According to RPBE, migration of germanium in the plane of the coincidence interface between Cu(111) and the N-terminated (111) face of TiN (domain-matched at 4:3 surface unit cells, 30° twist, TiN carrying strains of -2.4% and -2.4%) (remark: the same calculation in r2SCAN missed its lab check; an idealized interface) has a Ge–V pair migration energy along [-101] (Cu sites) of 0.82 eV and a Ge–V pair migration energy along [1-21] (Cu sites) of 0.82 eV.